Simulation summary

product complex of the gas-phase reaction Hf(CH3O)3Cp + HOSiH2OSiH2OH → Hf(OSiH2OSiH2OH)(CH3O)2Cp + CH3OH, singlet; path: direct proton transfer from the second OH; second reactant: a molecular model of a pair of neighbouring silanols; surface modeled: silica
functional: ωB97X-D3(BJ)
hafnium–oxygen distance for the bond that the reaction cleaves: 2.37 Å
Mayer bond order of the reaction's scissile Hf–O bond: 0.33
H-O distance (shorter bond that the reaction breaks): 1.82 Å
H-O Mayer bond order (shorter bond that the reaction breaks): 0.09
H-O distance (longer bond that the reaction breaks): 3.31 Å
H-O Mayer bond order (longer bond that the reaction breaks): 0.00

Ta(CH3O)2(NH)* → Ta(CH3O)2* + NH* on the N-terminated ε-TaN(10-11) surface
functional: r2SCAN+rVV10//rev-vdW-DF2
remark: this method puts whole depositions too far uphill
reaction energy for separately adsorbed reactants and products: 0.46 eV

diamond cubic silicon [Fd-3m, cubic], C–C complex (C_Si–C_i), charge -1, spin 1/2, about C2v symmetry, nucleus: Si with 1 C at 1.89 Å and 3 Si at 2.35 to 2.42 Å, 1.89 Å from the atom with the most spin, mean of 2 alike
functional: r2SCAN on HSE06 geometries
remark: the isotropic part lacks core polarization
²⁹Si isotropic hf coupling (Axx + Ayy + Azz)/3: 33.7 MHz
axial component b of the ²⁹Si hyperfine tensor (A∥ = a + 2b): -0.88 MHz

polar orthorhombic HfO2 (space group 29) with cation-site Nd at 18.8% and compensating O vacancies on 4.69% of the O sublattice, zero stress, single Hf26Nd6O61 SQS, single domain, axis 1 ∥ long axis, axis 3 ∥ P (fluorite reference)
functional: HSE06
remark: not checked against measurements; the polar phase is strongly distorted
C44: 77 GPa
C55: 67 GPa
C66: 87 GPa

gaseous NbF4(NHMe)⁻, doublet, anion of: tetrafluoro(methylamido)niobium
functional: ωB97X-D3(BJ)
Hirshfeld charge on Nb: 0.75 e
minimum Hirshfeld atomic charge q(F): -0.40 e
maximum Hirshfeld atomic charge q_max(F): -0.34 e
Hirshfeld charge on the methylamido ligand: -0.28 e
spin population (Hirshfeld) of the niobium atom: 0.82
lowest Hirshfeld spin population on a single F atom: 0.01

elementary step CH3CH2CH2CH3* + * → CH3CH2CH2CH2* + H* on Ir(111)
functional: harmonic transition-state theory on rev-vdW-DF2
remark: this method missed its lab check on barriers
log10 of the rate constant of the forward reaction in s⁻¹ at 200 °C: 7.0
log10 of the rate constant of the forward reaction in s⁻¹ at 300 °C: 7.9
log10 of the rate constant of the forward reaction in s⁻¹ at 400 °C: 8.5
log10(k_rev/s⁻¹) at 300 °C, per site at unit coverages: 6.8
log10 of the reaction probability per gas-surface collision at 300 °C: -3.3

α-Al2O3 [R-3c], Ga on Al's site, charge +1, spin 1/2, about C1 symmetry, nucleus: Ga with 5 O at 1.83 to 2.04 Å, part of the defect, 2.4 Å from the atom with the most spin
functional: DD-PBE0 on HSE06 geometries
remark: the isotropic part lacks core polarization
Fermi contact term for ⁶⁹Ga: -59.3 MHz
⁶⁹Ga anisotropic hyperfine parameter b (A∥ = a + 2b): 1.57 MHz

bare Cu(100), surface Cu atom (bonded to 8 Cu, and to Mo of the adsorbate; level with the adsorbate-free surface's top heavy atom) beside reacted MoO2Cl2 (split into ClMoO2 (on Cu) and Cl (on Cu)), coverage 0.99 per nm²
functional: r2SCAN ΔSCF on r2SCAN+rVV10 geometries
remark: its lab check passed, but had no case like this; other products may be lower
binding energy of the Cu 2p3/2 photoemission line (zero at the Fermi level, calibrated using one measured line): 932.89 eV
Cu 2p3/2 chemical shift referenced to the substrate's own Cu 2p3/2 line: 0.09 eV
initial-state contribution to the Cu 2p3/2 core-level shift relative to the substrate peak: 0.30 eV
core-hole screening contribution to the Cu 2p3/2 BE shift relative to the substrate signal: -0.21 eV

bare tungsten(110), reaction C6H6 → C6H5* + H* (by C-H scission), A = 1.13 nm², P = 10 Pa
functional: transition-state theory on r2SCAN+rVV10
remark: this method missed its lab check on sticking probabilities
Arrhenius activation energy Ea with the adsorbed state as initial state, T = 250 °C: 0.79 eV
log10 of the attempt frequency for reaction from the adsorbed state in s⁻¹ at 250 °C: 13.5
log10 of the forward rate constant from the adsorbed state (s⁻¹) at 250 °C: 5.9
common logarithm of the rate coefficient for the reverse process (per second) at 250 °C: 3.6
base-10 logarithm of the reactive sticking coefficient, 250 °C: 0.0

Cl_O in low-density a-InGaZnO4 (5.53 g/cm³), O site, original bond lengths Ga–O 1.86 Å, Zn–O 1.94 Å, In–O 2.32 and 2.40 Å, EF at the CBM, referenced to ½Cl2 and ½O2
functional: HSE06
remark: a learned potential made the glass; not checked against measurements; one site in one model; the ion has left its site, so it's more like an interstitial near a neutral vacancy; includes a lasting rearrangement of the glass
E_form, charge state -1: 2.55 eV

ClF3 adsorbed on Si0.5Ge0.5(100), with OH on each dimer's Si and H on its Ge, on alternate sides of the row, coverage 0.82 per nm², intact
functional: RPBE-D3//r2SCAN+rVV10
remark: not checked against measurements; one random arrangement of the alloy; at best metastable, as a reacted form is lower in r2SCAN+rVV10
ΔE_ads (negative means binding): -0.85 eV

Na in place of Li at the 180° domain wall on (11-20) in R3c LiNbO3, the Y wall, charge 0, defect at (0.25, 0.25, 0.25) of the non-polar parent's rhombohedral cell, one defect per 82 Å² of wall
functional: PBEsol on r2SCAN+rVV10 geometries
remark: not checked against measurements
energy barrier for the domain wall to step through the defect in the easier direction: 0.121 eV
domain-wall step barrier through the defect, harder direction: 0.171 eV
overall migration barrier of the domain wall past the defect in the easier direction: 0.196 eV
overall DW propagation barrier across the defect site (harder direction): 0.215 eV
domain-wall motion barrier without the defect, for the same wall area: 0.172 eV

gas-phase reaction In(OEt)3 + H2O → In(OH)(OEt)2 + EtOH
functional: transition-state theory on ωB97M(2)//PBE0-D3(BJ)
remark: not checked against measurements; the saddle lies below the separated products; the reactants first form a complex; the barrier from the reactants' complex may be much higher
base-10 logarithm of the per-molecule reaction rate in s⁻¹ at 300 °C and p(co-reactant) = 100 Pa: 6.4
base-10 logarithm of the per-molecule reaction rate in s⁻¹ at 400 °C and p(co-reactant) = 100 Pa: 5.8

amorphous HfO2 with 6.7 OH per nm², reaction C3H9OSi* + H2O → C3H10OSi + OH* at a full inhibitor layer of hexamethyldisilazane (bound by SiMe3(NHSiMe3) + H* → SiC3H9* + SiC3H11N; 2.5 per nm²), 1.19 nm² cell, gas at 10 Pa
functional: transition-state theory on r2SCAN+rVV10
remark: this method missed its lab check on layers' densities and losses; one patch of a glass that a learned potential made
lg(k_des/s⁻¹) for gaseous product desorption, T = 250 °C: 11.9
base-10 logarithm of the reactive sticking coefficient, 250 °C: -4.7

amorphous HfO2 on amorphous Al2O3, O atom (bonded to 1 Al at 1.83 Å and 2 Hf at 2.09 to 2.13 Å; 2.8 Å from the defect's centre; 1.7 Å into the amorphous HfO2 from the interface) at an O vacancy (charge 0; 3.1 Å into the amorphous HfO2 from the interface) in a stack
functional: r2SCAN ΔSCF on HSE06 geometries
remark: atoms' shifts narrowly missed their lab check; one small model of the interface
change in the same atom's O 1s binding energy on introducing the defect: 0.07 eV

AlMe3 adsorbed on bare Rh(111), coverage 1.01 per nm², intact
functional: rev-vdW-DF2
remark: the same calculation in r2SCAN+rVV10 missed its lab check
adsorption energy relative to ½ Al2Me6: -1.79 eV

stepwise complex formation equilibrium [TaCl5(H2O)] + Cl⁻ ⇌ [TaCl6]⁻ + H2O in aqueous medium
functional: LC-ωPBE-D3(BJ)/SMD//B3LYP-D4 with no outer waters
remark: the same calculation in ωB97M-V/SMD missed its lab check; the method's mean absolute error on like measurements is 8.8 log units
log10 of the association constant at 25 °C: 11.7

O interstitial in 1:3:6 (In:Ga:Zn) amorphous In-Ga-Zn oxide, site that at defect charge 0 hosts a peroxo group, with two O–Zn bonds of 1.96 and 1.98 Å from one O and two of 2.01 and 2.07 Å from the other
functional: HSE06
remark: a learned potential made the glass; not checked against measurements, and a related check on crystals missed; a single hole may be bound too weakly; one site in one model; includes a lasting rearrangement of the glass
(0/-) defect level below the bottom of the conduction band: 0.80 eV
acceptor ionization energy (0/-): 1.92 eV

monoclinic zirconia, O vacancy (VO), charge -1, spin 1/2, on the O site with 4 Zr at a mean 2.21 Å, about C1 symmetry, nucleus: Zr with 6 O at 2.03 to 2.32 Å, 3.31 Å from the atom with the most spin
functional: HSE06
remark: hardly checked against measurements for such a metal; the orbital term is left out, and may be large; the isotropic part lacks core polarization
b(⁹¹Zr) (axial hf coupling, A∥ = a + 2b): 3.50 MHz

polar orthorhombic ZrO2 (space group 29) with cation-site Mn at 6.25% and compensating O vacancies on 3.12% of the O sublattice, stress-free, single Zr30Mn2O62 special quasirandom structure, collective polarization reversal through the Pbcm intermediate with oxygen crossing the cation planes
functional: PBEsol
remark: the same calculation in r2SCAN+rVV10 missed its lab check; real films switch at far lower fields
intrinsic switching field from the maximum slope of the energy path, forward: 14.1 MV/cm
intrinsic switching field from the maximum slope of the energy path, backward: 14.1 MV/cm

a shorted capacitor of polar (Pca21) Hf0.5Zr0.5O2 (111) between Ru(0001) electrodes, 6 cation planes thick, ordered alloy, hcp Ru strained to fit the film, abrupt single-domain model, polarization counted from cubic fluorite, with 1/2 O removed and 1/2 N added for each outermost cation at its top interface, polarized away from the top interface
functional: r2SCAN+rVV10
remark: not checked against measurements; includes any change in the interface's reconstruction
energy change from the stoichiometric interface (relative to O2 and N2 at 0 K, uncorrected): 2.38 eV per O replaced

the product complex of the gas-phase reaction Si(CH3)2(N(CH3)2)2 + Si(OCH3)(OSiH3)3 → Si(CH3)2(OCH3)(N(CH3)2) + Si(OSiH3)3(N(CH3)2), singlet; second reactant: a molecular model of a methoxy group; surface modeled: silica
functional: ωB97X-D3(BJ)
Si–N distance (bond formed in the reaction): 1.69 Å
silicon-nitrogen bond order from Mayer analysis for the bond that the reaction forms: 1.18

a-InGaZnO (In:Ga:Zn = 1:4:1), Ga atom (bonded to 4 O; 3.66 Å from the defect) at an O vacancy (charge +2; the missing O was bonded to 1 In and 2 Ga; nearest metals Ga at 2.6 Å, In at 2.7 Å, Ga at 3.1 Å, Ga at 3.3 Å and Zn at 3.4 Å)
functional: r2SCAN
remark: such values missed their lab check; a learned potential made the glass; includes a lasting rearrangement of the glass
NQCC C_Q for Ga-71: 20.8 MHz
EFG tensor asymmetry: 0.45

cyclo[CH(CH2CH3)CH2CH2CH2CH2CH2] adsorbed on Mo(111)
functional: detailed balance with unit sticking on r2SCAN+rVV10//rev-vdW-DF2
remark: the same calculation in rev-vdW-DF2 missed its lab check on binding energies
log10 of the desorption rate constant in s⁻¹ at 200 °C: 6.8
log10 of the desorption rate constant in s⁻¹ at 300 °C: 8.5
log10 of the desorption rate constant in s⁻¹ at 400 °C: 9.6

gaseous NbFCl2⁻, quartet, anion of: dichlorofluoroniobium
functional: ωB97M-V//ωB97X-D3(BJ)
remark: the doublet is spin-contaminated, so the true gap may differ much
electronic energy of the S = 1/2 state relative to the S = 3/2 state: 0.32 eV

Si-O bond breaking by HF in the water-solvated Si(CH3)3-OH cluster model of a low-permittivity organosilicate, direct mechanism with no adduct intermediate, 3 additional explicit waters, etchant concentration 1 mol/L
functional: DLPNO-CCSD(T)/CBS//B3LYP-D4 plus ωB97M-V/SMD solvation
remark: this method missed its lab check
Gibbs energy change ΔG for forming the prereaction complex from the separated reactants at 25 °C: 27.0 kJ/mol
activation free energy with respect to the isolated reactants at 25 °C (Si–F formation with Si–O scission): 107.6 kJ/mol
ΔG(separated reactants → product complex) at 25 °C: 1.0 kJ/mol

bixbyite indium oxide [Ia-3, cubic], Mg-for-In substitution (MgIn), charge 0, spin 1/2, on the In site with 6 O at a mean 2.19 Å, about C2 symmetry, nucleus: O with 1 Mg at 2.09 Å and 3 In at 2.22 to 2.49 Å, with the most spin, mean of 2 alike
functional: HSE06
remark: a lower, rearranged state exists
p-orbital spin population in the atom's PAW sphere: 0.398 electrons

the gas-phase dissociative electron attachment e⁻ + B(OMe) → B + OCH3⁻
functional: CCSD(T)//ωB97X-D3(BJ)
remark: not checked against measurements
thermochemical threshold at 0 K: 4.67 eV

bare RuAl(110), O atom (in O3Ru; bonded to Ru, and to 2 Al and Ru of the surface) of reacted RuO4 (split into O2Ru (on Al and Ru) and 2 × O (on Al and Ru)), coverage 1.00 per nm²
functional: PBEsol ΔSCF on r2SCAN+rVV10 geometries
remark: its lab check passed, but had no case like this; other products may be lower
binding energy of the O 1s photoemission line (zero at the Fermi level, calibrated using one measured line): 530.15 eV

amorphous Ga-Zn oxide (Ga:Zn = 2:1), O atom (bonded to 1 Ga and 2 Zn; 3.91 Å from the defect) at interstitial H (charge -1; as H on metal; nearest metals Zn at 1.6 Å, Zn at 1.7 Å, Zn at 2.4 Å, Zn at 2.8 Å and Ga at 3.5 Å)
functional: HSE06 on r2SCAN geometries
remark: such values missed their lab check; a learned potential made the glass; usually not the lowest form at this charge; includes a lasting rearrangement of the glass
NQCC C_Q for ¹⁷O: -3.77 MHz

clean C54 TiSi2(001) surface, surface Ti atom (bonded to 8 Si, and to O of the adsorbate; level with the adsorbate-free surface's top heavy atom; one of 2 alike) beside intact adsorbed CF3COOH, adsorbate coverage of 0.64 per nm²
functional: PBEsol ΔSCF on r2SCAN+rVV10 geometries
remark: its lab check passed, but had no case like this; the thin slab distorts; the surface is metastable, as it has a lower form
Ti 2p3/2 chemical shift referenced to the substrate's own Ti 2p3/2 line: 0.53 eV

amorphous indium zinc oxide with an atomic In:Zn ratio of 1:3, In atom (bonded to 5 O at 2.01 to 2.27 Å), sample 1, generated by quenching, no defect introduced
functional: r2SCAN with semicore states
remark: such values missed their lab check, which had only other elements; a learned potential made the glass
nuclear quadrupole interaction constant C_Q(¹¹⁵In): -261 MHz